Calculated properties

Calculations on the gas-phase conversion of Rh(CH<sub>2</sub>CHCH<sub>2</sub>)(CO)<sub>2</sub> to Rh(CH<sub>3</sub>CH<sub>2</sub>O)(CO)<sub>2</sub> via protonolysis by CH<sub>3</sub>CH<sub>2</sub>OH with release of CH<sub>3</sub>CHCH<sub>2</sub> with ωB97X-D3(BJ) yield an entropy of activation at 298 K with respect to the free reactants (singlet channel, 1 bar standard state) of -175.2 J/(mol K) and a vibrational zero-point component of Δ‡H on the singlet PES referenced to the separated reactants of -7.1 kJ mol⁻¹. Calculations on the gas-phase conversion of Sn(CH<sub>3</sub>)<sub>4</sub> to Sn(NH<sub>2</sub>NH)(CH<sub>3</sub>)<sub>3</sub> via protonolysis by N<sub>2</sub>H<sub>4</sub> with release of CH<sub>4</sub> with ωB97X-D3(BJ) yield an entropy of activation at 298 K with respect to the free reactants (singlet channel, 1 bar standard state) of -142.9 J/(mol K) and a vibrational zero-point component of Δ‡H on the singlet PES referenced to the separated reactants of -9.7 kJ mol⁻¹. Calculations on the metathesis reaction WH(O)2Cl + SiH4 → WH2(O)2 + SiH3Cl in the gas phase with ωB97X-D3(BJ) yield an entropy of activation at 298 K with respect to the free reactants (singlet channel, 1 bar standard state) of -142.1 J/(mol K) and a vibrational zero-point component of Δ‡H on the singlet PES referenced to the separated reactants of 7.9 kJ mol⁻¹. Calculations on the gas-phase ligand exchange via proton transfer RhF<sub>6</sub> + HN(CH<sub>3</sub>)<sub>2</sub> → Rh(N(CH<sub>3</sub>)<sub>2</sub>)F<sub>5</sub> + HF with ωB97X-D3(BJ) (remark: spin-contaminated) yield a S(TS) − S(separated reactants) at 298 K and 1 bar on the doublet spin surface of -127.1 J/(mol K) and a zero-point energy correction to the activation enthalpy from separated reactants (doublet pathway) of -9.4 kJ mol⁻¹. With ωB97X-D3(BJ), we obtain for the gas-phase abstraction by H from Al(CH<sub>3</sub>CH(CH<sub>3</sub>)O)(CH<sub>3</sub>)<sub>2</sub>, giving Al(CH<sub>3</sub>CH(CH<sub>2</sub>)O)(CH<sub>3</sub>)<sub>2</sub> + H<sub>2</sub> a S(TS) − S(separated reactants) at 298 K and 1 bar on the doublet spin surface of -117.5 J/(mol K) and a zero-point energy correction to the activation enthalpy from separated reactants (doublet pathway) of -2.6 kJ mol⁻¹. With ωB97X-D3(BJ), we obtain for the gas-phase allyl/hydride exchange between CpMo(CO)2(C3H5) and SiH(CH<sub>3</sub>)<sub>3</sub>, forming CpMo(CO)2H and Si(CH<sub>2</sub>CHCH<sub>2</sub>)(CH<sub>3</sub>)<sub>3</sub> an entropy of activation at 298 K with respect to the free reactants (singlet channel, 1 bar standard state) of -187.7 J/(mol K) and a vibrational zero-point component of Δ‡H on the singlet PES referenced to the separated reactants of 3.0 kJ mol⁻¹. Calculations on the gas-phase ligand exchange between Hf(N(CH<sub>3</sub>)<sub>2</sub>)4 and SiCl<sub>4</sub> giving Hf(N(CH<sub>3</sub>)<sub>2</sub>)3Cl and SiCl<sub>3</sub>N(CH<sub>3</sub>)<sub>2</sub> with ωB97X-D3(BJ) yield an entropy of activation at 298 K with respect to the free reactants (singlet channel, 1 bar standard state) of -236.2 J/(mol K) and a vibrational zero-point component of Δ‡H on the singlet PES referenced to the separated reactants of 15.9 kJ mol⁻¹. Calculations on the homogeneous gas-phase reaction of the Zr(N(CH<sub>3</sub>)<sub>2</sub>)4 precursor with SiH<sub>4</sub> (silylated product Zr(N(CH<sub>3</sub>)<sub>2</sub>)3(SiH<sub>3</sub>), byproduct HN(CH<sub>3</sub>)<sub>2</sub>) with ωB97X-D3(BJ) yield an entropy of activation at 298 K with respect to the free reactants (singlet channel, 1 bar standard state) of -142.1 J/(mol K) and a vibrational zero-point component of Δ‡H on the singlet PES referenced to the separated reactants of 1.7 kJ mol⁻¹. With ωB97X-D3(BJ), we obtain for the metathesis reaction SiHCl<sub>3</sub> + SiF<sub>4</sub> → SiCl<sub>3</sub>F + SiHF<sub>3</sub> in the gas phase an entropy of activation at 298 K with respect to the free reactants (singlet channel, 1 bar standard state) of -157.4 J/(mol K) and a vibrational zero-point component of Δ‡H on the singlet PES referenced to the separated reactants of 2.4 kJ mol⁻¹. With ωB97X-D3(BJ), we obtain for the metathesis reaction CoCl<sub>2</sub> + Si<sub>2</sub>H<sub>6</sub> → CoHCl + SiH<sub>3</sub>SiH<sub>2</sub>Cl in the gas phase a ΔS‡_quartet at 298 K and 1 bar versus separated reactants of -149.6 J/(mol K) and a ZPE contribution to the activation enthalpy ΔH‡ from separated reactants, quartet path of 4.8 kJ mol⁻¹. Calculations on the gas-phase ligand exchange Al(CH3CH(CH3)O)(CH3)2 + GeH4 → AlH(CH3)2 + GeH3OCH(CH3)2 with ωB97X-D3(BJ) yield an entropy of activation at 298 K with respect to the free reactants (singlet channel, 1 bar standard state) of -174.1 J/(mol K) and a vibrational zero-point component of Δ‡H on the singlet PES referenced to the separated reactants of 7.6 kJ mol⁻¹. With ωB97X-D3(BJ), we obtain for the gas-phase silylation reaction VCl<sub>4</sub> + SiH<sub>4</sub> → V(SiH<sub>3</sub>)Cl<sub>3</sub> + HCl a S(TS) − S(separated reactants) at 298 K and 1 bar on the doublet spin surface of -126.0 J/(mol K) and a zero-point energy correction to the activation enthalpy from separated reactants (doublet pathway) of -2.3 kJ mol⁻¹. Calculations on the Ti(CH<sub>2</sub>)Cl<sub>3</sub> + H<sub>2</sub>O abstraction channel of the gas-phase Ti(CH<sub>3</sub>)Cl<sub>3</sub> + OH reaction with ωB97X-D3(BJ) yield a S(TS) − S(separated reactants) at 298 K and 1 bar on the doublet spin surface of -116.5 J/(mol K) and a zero-point energy correction to the activation enthalpy from separated reactants (doublet pathway) of -6.4 kJ mol⁻¹. With ωB97X-D3(BJ), we obtain for RuF5 + HN(CH3)2 → Ru(N(CH3)2)F4 + HF (protonolysis, gas phase) a ΔS‡_quartet at 298 K and 1 bar versus separated reactants of -172.2 J/(mol K) and a ZPE contribution to the activation enthalpy ΔH‡ from separated reactants, quartet path of -3.7 kJ mol⁻¹. Calculations on the gas-phase silylation reaction SiH<sub>2</sub>I<sub>2</sub> + SiH<sub>2</sub>Cl<sub>2</sub> → SiH<sub>2</sub>ISiHCl<sub>2</sub> + HI with ωB97X-D3(BJ) yield an entropy of activation at 298 K with respect to the free reactants (singlet channel, 1 bar standard state) of -158.3 J/(mol K) and a vibrational zero-point component of Δ‡H on the singlet PES referenced to the separated reactants of -4.0 kJ mol⁻¹. Calculations on the gas-phase conversion of TaH<sub>2</sub>(CH<sub>3</sub>O)<sub>3</sub> to TaH<sub>3</sub>(CH<sub>3</sub>O)<sub>2</sub> via protonolysis by H<sub>2</sub> with release of CH<sub>3</sub>OH with ωB97X-D3(BJ) yield an entropy of activation at 298 K with respect to the free reactants (singlet channel, 1 bar standard state) of -130.1 J/(mol K) and a vibrational zero-point component of Δ‡H on the singlet PES referenced to the separated reactants of 13.4 kJ mol⁻¹.